Computed values

Q: What does PBE+rVV10L give for tetragonal CsTlFBr (space group P4mm) (remark: doubtful)?
A: The reciprocal of the direction-averaged inverse hole effective mass is 0.634 m0.

Task: estimate the DFT (PBEsol) result for Mg3Cd5O8 (space group Pm).
Answer: reciprocal of the direction-averaged inverse hole effective mass 0.424 m0

Task: estimate the DFT (PBE) result for beta-Ge3N4 (-1.5% uniaxial deformation along [0001]) (remark: doubtful).
Answer: reciprocal of the direction-averaged inverse hole effective mass 3.314 m0

Q: What does r2SCAN meta-GGA give for Pb2ZrSnO6 (space group Pmm2) (+1.5% uniaxial strain along [100], other dimensions held) (remark: doubtful)?
A: The reciprocal of the direction-averaged inverse hole effective mass is 1.703 m0.

Task: estimate the PBE+D3(BJ) result for trigonal ordered W0.5Mo0.5SSe (space group P3m1) (-1% (0001) biaxial strain).
Answer: reciprocal of the direction-averaged inverse hole effective mass 0.816 m0

Q: What does r2SCAN meta-GGA give for monoclinic LaScTa2O8 (space group P2) (remark: doubtful)?
A: The reciprocal of the direction-averaged inverse hole effective mass is 4.923 m0.

Task: estimate the SCAN result for double perovskite Ba2CaMoO6 (+3% biaxial strain parallel to (001), zero out-of-plane strain) (remark: doubtful).
Answer: reciprocal of the direction-averaged inverse hole effective mass 1.919 m0

Q: What does PBEsol+D3 give for orthorhombic ordered Ga0.75Al0.25P (space group Amm2) (+2% biaxial strain parallel to (001), zero out-of-plane strain)?
A: The reciprocal of the direction-averaged inverse hole effective mass is 0.207 m0.

Task: estimate the DFT (PBE) result for rhombohedral ScInGa2O6 (space group R3) (in the ScAl2InO6 lattice) (remark: doubtful).
Answer: reciprocal of the direction-averaged inverse hole effective mass 2.593 m0

Q: What does DFT (PBEsol) give for cubic KTaO3 (space group Pm-3m) (+0.8% (111) biaxial strain) (remark: doubtful)?
A: The reciprocal of the direction-averaged inverse hole effective mass is 1.462 m0.

Q: What does r2SCAN meta-GGA give for In2Ga2AlP5 (space group R3m)?
A: The reciprocal of the direction-averaged inverse hole effective mass is 0.283 m0.

Q: What does PBE+D3(BJ) give for monoclinic ordered MoSSe0.25Te0.75 (space group Pm) (-0.5% (001) biaxial strain)?
A: The reciprocal of the direction-averaged inverse hole effective mass is 2.565 m0, the strain energy per atom is 0.769 meV atom⁻¹ and the mean biaxial stress (tension positive) is -1.066 GPa.

Task: estimate the PBE+D3(BJ) result for rhombohedral YVN2Br2 (space group R3m).
Answer: reciprocal of the direction-averaged inverse hole effective mass 1.835 m0

Q: What does DFT (PBEsol) give for monoclinic YAlTaNbO8 (space group P2) (in the YScTaNbO8 lattice)?
A: The reciprocal of the direction-averaged inverse hole effective mass is 1.920 m0.

Q: What does r2SCAN meta-GGA give for Pb2SnSeTe2 (space group Cm) (remark: doubtful)?
A: The reciprocal of the direction-averaged inverse hole effective mass is 0.138 m0.

Task: estimate the r2SCAN meta-GGA result for Mg3P2 (space group Ia-3).
Answer: reciprocal of the direction-averaged inverse hole effective mass 0.520 m0

Task: estimate the DFT (PBE) result for hexagonal Cs3FBr2 (space group P-6m2) (remark: doubtful).
Answer: reciprocal of the direction-averaged inverse hole effective mass 3.842 m0

Q: What does DFT (PBEsol) give for CdZnNb2S7 (space group C2) (+0.75% biaxial strain in the (001) plane)?
A: The reciprocal of the direction-averaged inverse hole effective mass is 0.490 m0, the strain energy per atom is 0.237 meV atom⁻¹ and the mean biaxial stress (tension positive) is 0.350 GPa.

Q: What does DFT (PBEsol) give for InGa2AlO6 (space group R3) (+3% uniaxial strain along [1-100]) (remark: doubtful)?
A: The reciprocal of the direction-averaged inverse hole effective mass is 1.978 m0.

Q: What does DFT (PBEsol) give for monoclinic ordered PbHf0.5Ti0.5O3 (space group P21/c)?
A: The reciprocal of the direction-averaged inverse hole effective mass is 0.577 m0.

Task: estimate the LAK result for BaCaZr2O6 (space group P4/mmm) (on the lattice of SrCaZr2O6) (remark: doubtful).
Answer: reciprocal of the direction-averaged inverse hole effective mass 1.330 m0

Task: estimate the r2SCAN meta-GGA result for rhombohedral ordered In0.2Ga0.4Al0.4P (space group R3m).
Answer: reciprocal of the direction-averaged inverse hole effective mass 0.341 m0

Task: estimate the DFT (PBEsol) result for monoclinic Li4GeCO6 (space group C2) (external pressure of 4 GPa).
Answer: reciprocal of the direction-averaged inverse hole effective mass 1.869 m0

Q: What does DFT (PBE) give for monoclinic Sc2YAl3N6 (space group C2/m)?
A: The reciprocal of the direction-averaged inverse hole effective mass is 0.297 m0.

Q: What does SCAN give for rhombohedral HfSiC2 (space group R3m) (remark: doubtful)?
A: The reciprocal of the direction-averaged inverse hole effective mass is 1.100 m0.

Task: estimate the DFT (PBEsol) result for tetragonal MgLaLuO4 (space group I4mm) (remark: doubtful).
Answer: reciprocal of the direction-averaged inverse hole effective mass 2.102 m0

Task: estimate the DFT (PBEsol) result for Be3Zn3S4Se2 (space group Cm).
Answer: reciprocal of the direction-averaged inverse hole effective mass 0.404 m0

Q: What does DFT-LDA give for beta-CdH2O2 (+3% uniaxial deformation along [11-20])?
A: The reciprocal of the direction-averaged inverse hole effective mass is 1.044 m0, the strain energy per atom is 2.235 meV atom⁻¹ and the uniaxial stress σ (positive in tension) is 2.569 GPa.

Q: What does r2SCAN meta-GGA give for YTaO4 (space group Cmmm)?
A: The reciprocal of the direction-averaged inverse hole effective mass is 2.298 m0.

Q: What does DFT (PBEsol) give for Sr2ZrSnO6 (space group P4/m) (+1% biaxial strain in the (110) plane)?
A: The reciprocal of the direction-averaged inverse hole effective mass is 1.132 m0, the strain energy per atom is 2.687 meV atom⁻¹ and the mean biaxial stress (tension positive) is 3.392 GPa.

Q: What does LDA (VWN) give for cubic perovskite YAlO3 (space group Pm-3m)?
A: The reciprocal of the direction-averaged inverse hole effective mass is 0.734 m0.

Task: estimate the DFT (PBEsol) result for tetragonal ordered ZnSe0.4Te0.6 (space group I-4m2).
Answer: reciprocal of the direction-averaged inverse hole effective mass 0.189 m0